Simulation summary

Crystal & Space group & System & Theory & Remark & Result \\
\hline
Si & - & interstitial beryllium atom, spin-polarized, total moment 0 μB at charge state +2 and 1 μB at charge state +1 & HISS & such values missed their lab check & Franck–Condon relaxation energy in charge state +2 after a vertical transition from charge state +1 0.08 eV; Franck–Condon relaxation energy in charge state +1 after a vertical transition from charge state +2 0.08 eV \\
α-quartz SiO2 & P3221 & Mg on Si's site, net spin 1 μB at charge +1 and 0 μB at charge 0 & DD-r²SCAN & it has rearranged away from the named sites; the same atoms are lower as another defect; such values missed their lab check & Franck–Condon relaxation energy in charge state +1 after a vertical transition from charge state 0 1.66 eV; electron–phonon coupling strength (Huang–Rhys factor) in charge state +1, from the geometry of charge state 0 46; effective harmonic phonon energy of the q = +1 potential energy curve in the +1/0 configuration coordinate diagram 31 meV; Franck–Condon relaxation energy in charge state 0 after a vertical transition from charge state +1 1.80 eV; electron–phonon coupling strength (Huang–Rhys factor) in charge state 0, from the geometry of charge state +1 44; effective harmonic phonon energy of the q = 0 potential energy curve in the +1/0 configuration coordinate diagram 35 meV \\
4H-SiC & P63mc & W on Si's site, on the quasi-cubic site of Si, net spin 1 μB at charge +1 and 2 μB at charge 0 & DD-r²SCAN & such values missed their lab check & Franck–Condon relaxation energy in charge state +1 after a vertical transition from charge state 0 0.34 eV; electron–phonon coupling strength (Huang–Rhys factor) in charge state +1, from the geometry of charge state 0 4.6; effective harmonic phonon energy of the q = +1 potential energy curve in the +1/0 configuration coordinate diagram 65 meV; Franck–Condon relaxation energy in charge state 0 after a vertical transition from charge state +1 0.33 eV; electron–phonon coupling strength (Huang–Rhys factor) in charge state 0, from the geometry of charge state +1 4.5; effective harmonic phonon energy of the q = 0 potential energy curve in the +1/0 configuration coordinate diagram 64 meV \\
α-Al2O3 & R-3c & Fe on Al's site, net spin 4 μB at charge +1 and 5 μB at charge 0, in a metastable form at charge +1 & r²SCAN & such values missed their lab check & Franck–Condon relaxation energy in charge state +1 after a vertical transition from charge state 0 0.98 eV; electron–phonon coupling strength (Huang–Rhys factor) in charge state +1, from the geometry of charge state 0 14; effective harmonic phonon energy of the q = +1 potential energy curve in the +1/0 configuration coordinate diagram 57 meV; Franck–Condon relaxation energy in charge state 0 after a vertical transition from charge state +1 1.24 eV; electron–phonon coupling strength (Huang–Rhys factor) in charge state 0, from the geometry of charge state +1 18; effective harmonic phonon energy of the q = 0 potential energy curve in the +1/0 configuration coordinate diagram 61 meV \\
baddeleyite-type HfO2 & - & carbon incorporated on the oxygen sublattice, at the O site with 3 Hf neighbors (average distance 2.08 Å), spin moment 1 μB in the +5 charge state and 0 μB in the +4 charge state & HSE & it has rearranged away from the named sites; one charge is never the lowest (negative U); such values missed their lab check & Franck–Condon relaxation energy in charge state +4 after a vertical transition from charge state +5 2.93 eV \\
zinc-blende Si0.5Ge0.5 & - & interstitial tungsten atom, ordered compound, not a random alloy, M_tot(q = +1) = 1 μB, M_tot(q = 0) = 0 μB & DD-r²SCAN & such values missed their lab check & Franck–Condon relaxation energy in charge state +1 after a vertical transition from charge state 0 0.09 eV; electron–phonon coupling strength (Huang–Rhys factor) in charge state +1, from the geometry of charge state 0 5.1; effective harmonic phonon energy of the q = +1 potential energy curve in the +1/0 configuration coordinate diagram 17 meV; Franck–Condon relaxation energy in charge state 0 after a vertical transition from charge state +1 0.09 eV; electron–phonon coupling strength (Huang–Rhys factor) in charge state 0, from the geometry of charge state +1 4.7; effective harmonic phonon energy of the q = 0 potential energy curve in the +1/0 configuration coordinate diagram 19 meV \\
aluminum nitride (AlN) & - & germanium incorporated on the nitrogen sublattice, spin-polarized, total moment 2 μB at charge state +3 and 3 μB at charge state +2 & DD-r²SCAN & one charge is never the lowest (negative U); such values missed their lab check & Franck–Condon relaxation energy in charge state +3 after a vertical transition from charge state +2 1.09 eV; Franck–Condon relaxation energy in charge state +2 after a vertical transition from charge state +3 2.75 eV \\
CuAu-I ordered In0.5Ga0.5As & - & indium vacancy, spin-polarized, total moment 2 μB at charge state -1 and 1 μB at charge state -2 & DD-r²SCAN & such values missed their lab check & Franck–Condon relaxation energy in charge state -1 after a vertical transition from charge state -2 0.13 eV; electron–phonon coupling strength (Huang–Rhys factor) in charge state -1, from the geometry of charge state -2 12; effective harmonic phonon energy of the q = -1 potential energy curve in the -1/-2 configuration coordinate diagram 10 meV; Franck–Condon relaxation energy in charge state -2 after a vertical transition from charge state -1 0.16 eV; electron–phonon coupling strength (Huang–Rhys factor) in charge state -2, from the geometry of charge state -1 14; effective harmonic phonon energy of the q = -2 potential energy curve in the -1/-2 configuration coordinate diagram 11 meV \\
β-N4Si3 & - & titanium incorporated on the silicon sublattice, spin-polarized, total moment 0 μB at charge state 0 and 1 μB at charge state -1 & HISS & such values missed their lab check & Franck–Condon relaxation energy in charge state 0 after a vertical transition from charge state -1 0.85 eV; electron–phonon coupling strength (Huang–Rhys factor) in charge state 0, from the geometry of charge state -1 10; effective harmonic phonon energy of the q = 0 potential energy curve in the 0/-1 configuration coordinate diagram 77 meV; Franck–Condon relaxation energy in charge state -1 after a vertical transition from charge state 0 0.85 eV; electron–phonon coupling strength (Huang–Rhys factor) in charge state -1, from the geometry of charge state 0 10; effective harmonic phonon energy of the q = -1 potential energy curve in the 0/-1 configuration coordinate diagram 73 meV \\
wurtzite ZnO & P63mc & interstitial N, net spin 2 μB at charge +1 and 1 μB at charge 0 & r²SCAN & such values missed their lab check & Franck–Condon relaxation energy in charge state +1 after a vertical transition from charge state 0 0.89 eV; electron–phonon coupling strength (Huang–Rhys factor) in charge state +1, from the geometry of charge state 0 24; effective harmonic phonon energy of the q = +1 potential energy curve in the +1/0 configuration coordinate diagram 32 meV; effective harmonic phonon energy of the q = 0 potential energy curve in the +1/0 configuration coordinate diagram 35 meV \\
Ge & - & substitutional osmium, spin-polarized, total moment 0 μB at charge state 0 and 1 μB at charge state -1 & HSE & from an extrapolated curve; such values missed their lab check & Franck–Condon relaxation energy in charge state -1 after a vertical transition from charge state 0 0.10 eV; electron–phonon coupling strength (Huang–Rhys factor) in charge state -1, from the geometry of charge state 0 9.0 \\
gallium arsenide (GaAs) & - & nickel incorporated on the gallium sublattice, spin-polarized, total moment 3 μB at charge state 0 and 2 μB at charge state -1 & HSE & such values missed their lab check & Franck–Condon relaxation energy in charge state 0 after a vertical transition from charge state -1 0.15 eV; electron–phonon coupling strength (Huang–Rhys factor) in charge state 0, from the geometry of charge state -1 12; effective harmonic phonon energy of the q = 0 potential energy curve in the 0/-1 configuration coordinate diagram 12 meV; effective harmonic phonon energy of the q = -1 potential energy curve in the 0/-1 configuration coordinate diagram 12 meV \\
indium gallium zinc oxide (InGaZnO4) & P2/m & aluminum–vacancy complex (Al_Ga–V_O), cation-ordered structure, O site coordinated by 1 Ga + 3 In (mean distance 2.15 Å), total magnetic moment 0 μB for q = +2 and 1 μB for q = +1 & HISS & one charge is never the lowest (negative U); the pair isn't bound at some charges; from an extrapolated curve; such values missed their lab check & Franck–Condon relaxation energy in charge state +1 after a vertical transition from charge state +2 0.95 eV; electron–phonon coupling strength (Huang–Rhys factor) in charge state +1, from the geometry of charge state +2 36 \\
GeSi3 & P-4m2 & Gd on Si's site, an ordered alloy, on the 2g site with 2 Si + 2 Ge neighbours at a mean 2.38 Å & HSE & a charge may not be stable; unreliable, as a larger cell changes the relaxation energy greatly; this method missed its lab check on levels & relaxation energy for electron capture in charge state 0 0.39 eV; mean phonon energy E_ph for capture of an electron by the 0 charge state 13 meV \\
gallium nitride (GaN) & - & lead incorporated on the gallium sublattice, spin-polarized, total moment 1 μB at charge state 0 and 0 μB at charge state -1 & r²SCAN & one charge would lose its carrier to a band; such values missed their lab check & Franck–Condon relaxation energy in charge state 0 after a vertical transition from charge state -1 0.58 eV; electron–phonon coupling strength (Huang–Rhys factor) in charge state 0, from the geometry of charge state -1 11; effective harmonic phonon energy of the q = 0 potential energy curve in the 0/-1 configuration coordinate diagram 44 meV; Franck–Condon relaxation energy in charge state -1 after a vertical transition from charge state 0 0.44 eV; electron–phonon coupling strength (Huang–Rhys factor) in charge state -1, from the geometry of charge state 0 9.3; effective harmonic phonon energy of the q = -1 potential energy curve in the 0/-1 configuration coordinate diagram 39 meV \\
ordered Hf0.5Zr0.5O2 & Pc & tungsten incorporated on the hafnium sublattice, spin-polarized, total moment 2 μB at charge state 0 and 3 μB at charge state -1 & r²SCAN & from an extrapolated curve; such values missed their lab check & Franck–Condon relaxation energy in charge state -1 after a vertical transition from charge state 0 1.08 eV; electron–phonon coupling strength (Huang–Rhys factor) in charge state -1, from the geometry of charge state 0 45 \\
m-O2Zr & - & cobalt incorporated on the zirconium sublattice, spin-polarized, total moment 5 μB at charge state +2 and 4 μB at charge state +1 & r²SCAN & the same atoms are lower as another defect; the spin is unsure; one charge would lose its carrier to a band; from an extrapolated curve; such values missed their lab check & Franck–Condon relaxation energy in charge state +2 after a vertical transition from charge state +1 0.68 eV; electron–phonon coupling strength (Huang–Rhys factor) in charge state +2, from the geometry of charge state +1 17 \\
beta-Ga2O3 & C2/m & interstitial N, net spin 1 μB at charge +4 and 0 μB at charge +3 & HSE & the same atoms are lower as another defect; from an extrapolated curve; such values missed their lab check & Franck–Condon relaxation energy in charge state +4 after a vertical transition from charge state +3 1.73 eV; electron–phonon coupling strength (Huang–Rhys factor) in charge state +4, from the geometry of charge state +3 43 \\
hexagonal La2O3 & P-3m1 & Y on La's site, net spin 1 μB at charge +1 and 0 μB at charge 0 & DD-r²SCAN & from an extrapolated curve; such values missed their lab check & Franck–Condon relaxation energy in charge state +1 after a vertical transition from charge state 0 1.05 eV; electron–phonon coupling strength (Huang–Rhys factor) in charge state +1, from the geometry of charge state 0 39 \\